{"compound": "InGaZnO4 in a low-density amorphous state at 4.75 g/cm³", "system": "O atom (bonded to 2 In and 2 Zn; 2.88 Å from the defect) at an O vacancy holding one H (charge -1; as H on metal; the missing O was bonded to 1 In and 3 Zn; nearest metals Zn at 1.7 Å, In at 2.0 Å, Zn at 2.3 Å, Zn at 3.1 Å and Zn at 3.2 Å)", "method": "LAK on r2SCAN geometries", "remark": "such values missed their lab check; a learned potential made the glass; it may ionize in a larger cell; metals trap two of the electrons, and in HSE06 such forms are almost never as stable as charge +1", "quadrupole coupling C_Q of ¹⁷O [MHz]": 2.88}
{"compound": "amorphous In-Zn mixed oxide with a molar In-to-Zn ratio of 1:1", "system": "O atom (bonded to 3 In and 1 Zn at 1.90 to 2.32 Å), quenched structure 4, no defects", "method": "HSE06 on r2SCAN geometries", "remark": "such values missed their lab check; a learned potential made the glass", "quadrupole coupling C_Q of ¹⁷O [MHz]": -2.81}
{"compound": "amorphous oxide with a metal composition of In:Ga:Zn = 2:1:1", "system": "O atom (bonded to 2 In and 2 Zn; 2.44 Å from the defect) at interstitial H (charge -1; as a hydroxyl; nearest metals In at 2.5 Å, Zn at 2.6 Å, Ga at 2.6 Å, In at 2.6 Å and In at 3.0 Å)", "method": "LAK on r2SCAN geometries", "remark": "such values missed their lab check; a learned potential made the glass; it may ionize in a larger cell; metals trap two of the electrons, and in HSE06 such forms are almost never as stable as charge +1; includes a lasting rearrangement of the glass; the sign means little, as η is near 1", "quadrupole coupling C_Q of ¹⁷O [MHz]": -1.30}
{"compound": "amorphous In-Ga mixed oxide with a molar In-to-Ga ratio of 3:1", "system": "O atom (of a hydroxyl; neighbours In at 2.15 Å (which has 6 O), In at 2.27 Å (5 O); H at 0.967 Å; 0.97 Å from the defect) at interstitial H (charge -1; as a hydroxyl; nearest metals In at 2.5 Å, In at 2.7 Å, In at 2.7 Å, In at 2.7 Å and In at 2.8 Å)", "method": "LAK on r2SCAN geometries", "remark": "such values missed their lab check; a learned potential made the glass; it may ionize in a larger cell; metals trap two of the electrons, and in HSE06 such forms are almost never as stable as charge +1; the sign means little, as η is near 1", "quadrupole coupling C_Q of ¹⁷O [MHz]": -6.16, "field-gradient asymmetry η": 0.80}
{"compound": "amorphous Ga-Zn oxide (Ga:Zn = 5:1)", "system": "O atom (bonded to 3 Ga; 3.25 Å from the defect) at interstitial H (charge +1; as a hydroxyl; nearest metals Ga at 2.4 Å, Ga at 2.6 Å, Ga at 2.6 Å, Ga at 2.8 Å and Ga at 3.4 Å)", "method": "LAK on r2SCAN geometries", "remark": "such values missed their lab check; a learned potential made the glass; includes a lasting rearrangement of the glass", "quadrupole coupling C_Q of ¹⁷O [MHz]": 3.96}
{"compound": "amorphous In-Zn oxide (In:Zn = 1:3)", "system": "O atom (bonded to 3 In and 1 Zn at 2.16 to 2.28 Å), defect-free, quenched sample 4", "method": "LAK on r2SCAN geometries", "remark": "such values missed their lab check; a learned potential made the glass", "quadrupole coupling C_Q of ¹⁷O [MHz]": -2.20}
{"compound": "amorphous In-Ga-Zn oxide (In:Ga:Zn = 2:2:1)", "system": "O atom (bonded to 2 In and 1 Ga at 1.84 to 2.22 Å), defect-free, quenched sample 6", "method": "LAK on r2SCAN geometries", "remark": "such values missed their lab check; a learned potential made the glass", "quadrupole coupling C_Q of ¹⁷O [MHz]": 4.69}
{"compound": "amorphous oxide with a metal composition of In:Ga:Zn = 4:2:3", "system": "O atom (bonded to 1 In and 2 Zn; 3.52 Å from the defect) at an O vacancy holding one H (charge +1; as H on metal; the missing O was bonded to 3 In; nearest metals In at 2.0 Å, In at 2.2 Å, In at 2.2 Å, Ga at 3.0 Å and Zn at 3.1 Å)", "method": "HSE06 on r2SCAN geometries", "remark": "such values missed their lab check; a learned potential made the glass", "quadrupole coupling C_Q of ¹⁷O [MHz]": 4.35}
{"compound": "amorphous In-Ga mixed oxide with a molar In-to-Ga ratio of 1:1", "system": "O atom (bonded to 2 In and 1 Ga at 1.91 to 2.04 Å), quenched structure 3, no defects", "method": "r2SCAN", "remark": "such values missed their lab check; a learned potential made the glass", "quadrupole coupling C_Q of ¹⁷O [MHz]": 3.93, "field-gradient asymmetry η": 0.67}
{"compound": "amorphous oxide with a metal composition of In:Ga:Zn = 3:1:2", "system": "O atom (bonded to 2 In, 1 Ga and 1 Zn at 1.79 to 2.29 Å), quenched structure 4, no defects", "method": "r2SCAN", "remark": "such values missed their lab check; a learned potential made the glass", "quadrupole coupling C_Q of ¹⁷O [MHz]": -3.39, "field-gradient asymmetry η": 0.52}
{"compound": "amorphous In-Ga-Zn oxide (In:Ga:Zn = 5:1:6)", "system": "O atom (bonded to 2 In and 1 Zn; 2.58 Å from the defect) at interstitial H (charge -1; as H on metal; nearest metals In at 2.1 Å, In at 2.2 Å, In at 2.2 Å, In at 2.9 Å and Zn at 2.9 Å)", "method": "HSE06 on r2SCAN geometries", "remark": "such values missed their lab check; a learned potential made the glass; usually not the lowest form at this charge", "quadrupole coupling C_Q of ¹⁷O [MHz]": 4.00}
{"compound": "amorphous Ga-Zn mixed oxide with a molar Ga-to-Zn ratio of 1:2", "system": "O atom (of a hydroxyl; neighbours Ga at 1.92 Å (which has 4 O), Zn at 1.98 Å (4 O); H at 0.969 Å; 0.97 Å from the defect) at interstitial H (charge -1; as a hydroxyl; nearest metals Ga at 2.3 Å, Zn at 2.4 Å, Ga at 2.7 Å, Ga at 2.8 Å and Zn at 2.9 Å)", "method": "LAK on r2SCAN geometries", "remark": "such values missed their lab check; a learned potential made the glass; metals trap two of the electrons, and in HSE06 such forms are almost never as stable as charge +1", "quadrupole coupling C_Q of ¹⁷O [MHz]": -6.81, "field-gradient asymmetry η": 0.54}